Calculated properties

tetragonal LiBeP [P4/nmm], element: P; an NMR calculation (GIPAW in PBEsol, calibrated on measured shifts); site-averaged ³¹P isotropic chemical shift δ_iso: -449 ppm